Calculated properties

1. Ru(0001), with a full layer of H in fcc hollows, surface Ru atom (bonded to 3 H and 9 Ru, and to Al of the adsorbate; 0.1 Å above the adsorbate-free surface's top heavy atom; one of 2 alike) beside intact adsorbed AlHMe2, coverage 0.99 per nm²: RPBE ΔSCF on r2SCAN+rVV10 geometries (remark: its lab check passed, but had no case like this; a bond of the surface opens) BE(Ru 3d5/2) relative to the Fermi edge with single-line experimental calibration 279.81 eV, Ru 3d5/2 CLS relative to the substrate component -0.19 eV